DFT results

We ran LAK on r2SCAN geometries on an In atom (bonded to 6 O and 1 H; to 5 O without the defect; 2.39 Å from the defect) at an O vacancy with one H 4.2 Å away (charge -1; as H on metal; the missing O was bonded to 2 In and 1 Zn; the metals nearest to the vacant site are In at 1.6 Å, In at 1.8 Å, Zn at 2.2 Å, Zn at 2.6 Å and In at 3.4 Å) in reduced-density amorphous InGaZnO4 (ρ = 5.24 g cm⁻³) (remark: such values missed their lab check, which had only other elements; a learned potential made the glass; metals trap two of the electrons, and in HSE06 such forms are almost never as stable as charge +1) and found that its C_Q(¹¹⁵In) is -229 MHz. When a Fe atom occupying a Ge lattice site in tetragonal GeO2 (charge +1, spin 3/2, about D2h symmetry, nucleus: O with 1 Fe at 1.88 Å and 2 Ge at 1.91 Å, 1.88 Å from the atom with the most spin, mean of 2 alike) is calculated with r2SCAN on HSE06 geometries (remark: in a test radical the isotropic part was over 25% off the all-electron value), the isotropic hyperfine parameter a for ¹⁷O is -3.23 MHz and the ¹⁷O dipolar hyperfine coupling T (A∥ = a_iso + 2T) is 3.31 MHz. When a surface Si atom (bonded to 2 Si and 4 Ti, and to W of the adsorbate; 0.1 Å below the adsorbate-free surface's top heavy atom) beside reacted WCl5 (split into Cl4W (on Si and Ti) and Cl (on Ti)) on clean (001)-oriented C54 TiSi2 surface (coverage = 0.64/nm2) is calculated with r2SCAN+rVV10 (remark: the thin slab distorts; the surface is metastable, as it has a lower form; other products may be lower), the d_min(Si–Si) is 2.42 Å, the maximum Si–Si bond length is 2.61 Å, the shortest Si–Ti bond length is 2.52 Å, the largest bond length d(Si–Ti) is 2.86 Å and the substrate–adsorbate bond distance d(Si–W) is 2.45 Å. When the etch step *InCl + HCl(g) → *InCl-Cl + H (on 1 P), where Cl is shared with In (HCl splitting its H-Cl bond; once the site has reacted with 1 HCl) on (110)-oriented InP with a clean surface (surface area of 1.47 nm² per cell) is calculated with r2SCAN+rVV10 (remark: not checked against measurements; a higher saddle may lie on the way; the product is barely a minimum; the saddle covers only a later part of the step; the saddle covers only part of the step), the energy barrier for the back reaction is 0.01 eV. When an O atom (bonded to 1 In, 1 Ga and 2 Zn; 3.03 Å from the defect) at an O vacancy (charge 0; the missing O was bonded to 1 In, 1 Ga and 2 Zn; nearest metals In at 1.5 Å, Zn at 1.8 Å, Ga at 2.0 Å, Zn at 2.5 Å and Ga at 3.6 Å) in a-InGaZnO (In:Ga:Zn = 1:3:2) is calculated with r²SCAN (remark: not checked against measurements; a learned potential made the glass; with the core hole its sign may differ), the initial-state O 1s binding energy relative to the average for oxygen in the defect-free film is 0.82 eV and the initial-state O 1s core-level binding energy shift relative to the same atom in the defect-free structure is 0.12 eV. We ran HSE06 + one-dimensional multiphonon theory on Be on Ga's site next to a vacancy of Ga in zinc-blende GaAs in F-43m (net spin 3 μB at charge -1 and 2 μB at charge -2, in a metastable form at charge -1) (remark: the spin is unsure; the pair isn't bound at some charges; from an extrapolated curve; such values missed their lab check badly, and real capture can be far faster) and found that its direct nonradiative multiphonon hole capture cross section at T = 150 K, initial charge state -2 is 1e-14 cm². When C2H2(ads) → 2 CH(ads) on NiAl(100) with Al termination is calculated with rev-vdW-DF2 (remark: this method missed its lab check), the activation energy (Ea) relative to the adsorbed reactant state is 1.95 eV and the transition-state energy referenced to the vapour-phase reactant is -1.16 eV. When the gas-phase protolysis Ti(CH3O)F3 + CH3OH → Ti(CH3O)2F2 + HF is calculated with ωB97X-D3(BJ), the Ti-O bond length in the first product (bond formed by the reaction) is 1.75 Å, the Mayer bond order of the first product's new titanium–oxygen bond is 1.01, the Hirshfeld charge of Ti in the first product is 0.73 e, the newly formed H–F bond distance in product 2 is 0.93 Å and the H-F Mayer BO (bond formed, product 2) is 0.97. When an O atom (bonded to 2 In and 2 Ga; to 1 In and 2 Ga without the defect; 2.52 Å from the defect) at an O vacancy with one H 2.7 Å away (charge -1; as H on metal; the missing O was bonded to 2 In and 2 Zn; the metals nearest to the vacant site are In at 1.7 Å, Zn at 1.9 Å, In at 2.0 Å, Zn at 2.7 Å and Ga at 3.6 Å) in a-InGaZnO (In:Ga:Zn = 5:1:6) is calculated with r²SCAN (remark: not checked against measurements; a learned potential made the glass; it may ionize in a larger cell; metals trap two of the electrons, and in HSE06 such forms are almost never as stable as charge +1; without the cell's charged background, about 0.2 eV higher per unit of positive charge; with the core hole its sign may differ), the initial-state O 1s binding energy relative to the average for oxygen in the defect-free film is 0.51 eV and the initial-state O 1s core-level binding energy shift relative to the same atom in the defect-free structure is -0.37 eV. We ran r²SCAN on an additional Cl atom in a-W4N (in one cell, at the highest saddle of the easiest endless path, with nearby atoms W 2.25, W 2.28, W 2.40, W 2.47 Å away) (remark: a learned potential made the glass; no mode is imaginary here, as the unstable one also moves the host) and found that its frequency of the lowest of three localized Cl vibrations with the host held fixed is 117 cm-1, its frozen-host Cl vibrational frequency ν2 (second of three in ascending order) is 298 cm-1 and its highest of the three Cl vibrational frequencies with host atoms fixed is 480 cm-1. We ran PBEsol at r2SCAN's lattice on Si on Zr's site next to Ta on Zr's site in monoclinic ZrO2 in P21/c (charge +1, C1 symmetry) and found that its average Si–O bond length over 3 bonds to the defect Si is 1.674 Å. When Cu_i at the threading screw dislocation (b = c) in GaN in #186 ([0001] Burgers vector, [0001] line, energetically preferred core among those found, defect–defect distance along the line 10.4 Å) is calculated with r²SCAN (remark: not checked against measurements), the ε(+1/-1) − E_VBM,bulk at the core is 1.75 eV.